DFT results

| Crystal | System | Method | Remark | Result |
|---|---|---|---|---|
| α-quartz SiO2(0001) with 9.7 Q2 silanols (OH groups) per nm² | etch step (*O)2Si(OH)2 + HF(g) + NH3(g) → (*O)SiF(OH)2 + *OH + NH3(g) (HF breaking the Si-O back bond, with NH3 as the proton's relay), surface unit cell of 1.44 nm² | r²SCAN+rVV10 | this method missed its lab check on barriers; a lower path may exist | barrier height measured from the adsorbed state 1.44 eV |
| Ge(111), with one H on each top Ge atom | etch step (*Ge)GeHCl2 + HCl(g) → *GeH + GeHCl3(g) (HCl breaking the last Ge-Ge back bond), 1.25 nm² cell | RPBE//r²SCAN+rVV10 | r2SCAN+rVV10 missed its lab check on barriers; a lower path may exist | barrier height ΔE‡ above the adsorbed pre-reaction complex 1.97 eV; ΔE‡ measured from the separated reactants 2.00 eV; reverse activation energy relative to the adsorbed products 2.09 eV |